First-principles data

Within r2SCAN+rVV10, the reaction O-H* + MoCl5 → O-MoCl4* + HCl at a full inhibitor layer of butanoic acid (bound by nPrCOOH + OH* → C4H7O2* + H2O; 4.5 per nm²), less one molecule per cell, on a-Al2O3 slab with 7.2 surface OH per nm² (supercell area of 1.11 nm²) (remark: not checked against measurements; a surface atom is drawn up, over an unknown barrier; one patch of a glass that a learned potential made; the reference layer relaxed to a lower form; the separated products may be too high; the slab has a lower form) is found to have an overall energy change of reaction from isolated reactants to isolated products of -0.09 eV. Carbon on the oxygen site complexed with silicon on the hafnium site (C_O–Si_Hf) in monoclinic HfO2 (q = +3, S = 1/2, 3-fold coordinated O site with a mean Hf–O distance of 2.08 Å, approximate C1 symmetry) was studied in HSE06, where its integrated spin density summed over all C sites equals 0.57 electrons, its integrated spin density summed over all Hf sites equals 0.11 electrons, its integrated spin density summed over all O sites equals 0.30 electrons and its integrated spin density summed over all Si sites equals 0.03 electrons. the aqueous [WO2(C4H4O6)(OH)]⁻ ion (distorted octahedral, singlet, ligand bound by 1 alcohol O and 2 carboxyl O, protonated at alcohol O and carboxyl O; ligand, in any protonation state: L-tartrate) was studied in B3LYP-D4/C-PCM with no outer waters, where its harmonic frequency of the highest-energy normal mode equals 3786 cm-1. Within transition-state theory on optB88-vdW//r2SCAN+rVV10, bis(2,4-dimethylpentadienyl)ruthenium adsorbed on a full inhibitor layer of butanethiol (bound by BuSH → C4H9S* + ½ H2; 5.7 per nm²), less one molecule per cell, on bare (0001) face of ruthenium (1.57 nm² supercell, gas pressure 10 Pa) (remark: not checked against measurements; with estimated vibrations) is found to have a log10 of the equilibrium fractional coverage of the molecular (non-dissociated) precursor state at 250 °C, ignoring its reactions of -7.5. a free-standing (001) film of 8 cation layers cut from polar orthorhombic (Pca21) Hf0.5Zr0.5O2 (polar axis c, Hf and Zr in alternate planes, with 2 H2O taken up on each face per 26 Å² cell, faces named by its polarization as cut) was studied in r2SCAN+rVV10 (remark: not checked against measurements; the film left that phase as it relaxed, and what it became depends on the search), where its average nearest-neighbour bond length in cation plane 7 starting from the polarisation's positive face equals 2.121 Å and its average nearest-neighbour bond length in cation plane 8 starting from the polarisation's positive face equals 2.127 Å. the Rh(OH) + F⁺ + 2e⁻ channel in the electron ionization of gas-phase RhF(OH) was studied in r2SCAN-D4//ωB97X-D3(BJ) (remark: not checked against measurements), where its thermodynamic threshold (T = 0 K) equals 22.07 eV. the reaction Si(CF3)2(g) → Si(CF3)(g) + CF3(g) was studied in r2SCAN-D4//ωB97X-D3(BJ) (remark: not checked against measurements), where its BDE at 0 K equals 2.74 eV. the gas-phase dissociation CoMe(CO)⁻ → Co(CO) + CH3⁻ was studied in ωB97M-V//ωB97X-D3(BJ) (remark: not checked against measurements; the double hybrid and the other functionals disagree; spin-contaminated), where its D(0 K) equals 3.79 eV.